Simulation summary

a-InGaZnO₄ obtained at a quenching rate of 3 K ps⁻¹, O atom (of a hydroxyl; neighbours In at 2.19 Å (which has 5 O), In at 2.19 Å (6 O), In at 2.30 Å (5 O); H at 0.974 Å; 0.97 Å from the defect) at an O vacancy holding two H (charge +2; as one H on metal and a hydroxyl; the missing O was bonded to 2 In and 1 Zn; nearest metals In at 2.1 Å, Zn at 2.1 Å, In at 2.2 Å, Ga at 2.9 Å and Zn at 3.4 Å) by r2SCAN ΔSCF (remark: a learned potential made the glass; without the cell's charged background, about 0.2 eV higher per unit of positive charge) → ΔBE(O 1s) relative to the O mean in the defect-free film 1.74 eV